{"compound": "PbSn3O4", "space_group": "Cm", "system": "at 2 GPa", "method": "GGA-PBEsol", "CBM effective mass [m0]": 0.24}
{"compound": "SnZnS2", "space_group": "P-6m2", "method": "GLLB-SC", "CBM effective mass [m0]": 0.83}
{"compound": "Cs2InBiBrCl5", "space_group": "I4mm", "method": "GGA-PBE", "CBM effective mass [m0]": 0.29}
{"compound": "Mg3Cd5Te8", "space_group": "Pm", "method": "GGA-PBE", "CBM effective mass [m0]": 0.10}
{"compound": "ordered PbZr0.5Ti0.5O3", "space_group": "P4/mmm", "method": "LDA", "remark": "doubtful", "CBM effective mass [m0]": 0.73}
{"compound": "ordered Ga0.5Al0.5N", "space_group": "R3m", "system": "+2% biaxial strain in the (0001) plane", "method": "LDA", "CBM effective mass [m0]": 0.23}
{"compound": "HfZr2SiO8", "space_group": "Amm2", "method": "GGA-PBE", "CBM effective mass [m0]": 0.77}
{"compound": "PbHg3S4", "space_group": "R3m", "method": "GGA-PBE", "CBM effective mass [m0]": 0.13}
{"compound": "Cu6Hg3As4S12", "space_group": "R3", "system": "-1% uniaxial strain along [0001]", "method": "GGA-PBEsol", "CBM effective mass [m0]": 0.09}
{"compound": "ordered Sb2S1.5Te1.5", "system": "2D sheet, +0.5% biaxial strain in its plane", "method": "PBE+D3(BJ)", "CBM effective mass [m0]": 0.15}
{"compound": "HfTi3O8", "space_group": "Pmmm", "method": "GGA-PBEsol", "remark": "doubtful", "CBM effective mass [m0]": 0.91}
{"compound": "ordered In1.5Al0.5O3", "space_group": "R3", "system": "-0.8% uniaxial strain along [0001]", "method": "GGA-PBE", "CBM effective mass [m0]": 0.20}
{"compound": "YScO3", "space_group": "P2/m", "system": "+0.5% biaxial strain in the (001) plane", "method": "LDA", "CBM effective mass [m0]": 1.34}
{"compound": "lithium phosphide (Li3P)", "space_group": "P6/mmm", "method": "GGA-PBE", "CBM effective mass [m0]": 0.40}
{"compound": "Al5BN6", "space_group": "R3", "method": "r²SCAN", "CBM effective mass [m0]": 0.35}
{"compound": "Ca2AuN", "space_group": "Fm-3m", "system": "at 5 GPa", "method": "r²SCAN", "CBM effective mass [m0]": 0.16}
{"compound": "In2Ga2AlP5", "space_group": "Cm", "system": "+1% biaxial strain in the (010) plane", "method": "GGA-PBEsol", "CBM effective mass [m0]": 0.10}
{"compound": "chalcopyrite copper aluminum disulfide", "method": "GGA-PBE", "CBM effective mass [m0]": 0.21, "experiment": "electron mass 0.12 m_e (single crystal, exciton reflectivity analysis)"}
{"compound": "AlB6N7", "space_group": "Fmm2", "method": "LDA", "CBM effective mass [m0]": 0.53}
{"compound": "HfPbSiGeO8", "space_group": "Imm2", "method": "GGA-PBEsol", "CBM effective mass [m0]": 0.22}
{"compound": "WMoO6", "space_group": "Pm", "system": "-1.5% biaxial strain in the (001) plane", "method": "rVV10", "remark": "doubtful", "CBM effective mass [m0]": 0.69}
{"compound": "ordered Ge2.5Si0.5N4", "space_group": "R-3m", "method": "LDA", "CBM effective mass [m0]": 0.41}
{"compound": "cubic BTO", "space_group": "Pm-3m", "method": "mBJ", "remark": "doubtful", "CBM effective mass [m0]": 0.79, "experiment": "BaTiO3 (phase not stated): electron mass 10 m_e (smallest effective mass, slightly oxygen-deficient)"}
{"compound": "defect chalcopyrite cadmium indium telluride", "space_group": "I-4", "system": "-0.8% uniaxial strain along [001]", "method": "GGA-PBEsol", "CBM effective mass [m0]": 0.09, "experiment": "unstrained CdIn2Te4 (I-4): electron mass 0.15 m_e (approximate, thermoelectric power)"}